Within r2SCAN meta-GGA, orthorhombic Nb-Zr-V-Cr compound Nb₆Zr₂VCr₃ (Cmmm, #65) is found to have a volume of 16.7 Å³ per atom. Within HSE06 hybrid DFT, the (11-20) surface of CaLaPd2As2 (P-3m1) (6.4 Å film) (remark: doubtful: it includes the strain energy of another functional's geometry) is found to have an E_surf of 1.22 J/m^2. Within DFT (PBEsol), a Ni_Rh[0] center in rhombohedral Ba-Rh-Ni compound Ba₂RhNi (R3m, #160) (28-atom cell, from the pure elements) is found to have an energy of formation of 0.48 eV. The (110) face of tetragonal Mg-Mn-Au compound MgMnAu₂ (P4/mmm, #123) (4.5 Å film) was studied in r2SCAN meta-GGA, where its maximum atom-resolved spin moment equals 4.302 μ_B. A Sb_Si center (site 2 of 3) in cubic iron silicide (Fe₁₁Si₅) (Pm3̄m, #221) (20% Sb) was studied in r2SCAN meta-GGA, where its a-axis length equals 5.726 Å, its ⟨d_NN⟩ (dopant site, 8-fold coordination) equals 2.610 Å and its change in average atomic volume equals 10.67 %. Within HISS, Ca2AgAuPb4 (P-4m2) is found to have a theoretical band gap of 0.00 eV. Within DFT (PBEsol), an I_Na[0] center in rhombohedral NaICl₂ (R3̄m, #166) (28-atom cell) is found to have a total spin magnetic moment of the cell of 1.999 μ_B and a maximum atom-resolved spin moment of 0.711 μ_B. The (101̄0) face of rhombohedral Sc-Rh-Zn-Sn compound Sc₂Rh₄ZnSn (R3̄m, #166) (6.4 Å film) was studied in r2SCAN+rVV10, where its E_surf equals 2.23 J/m^2.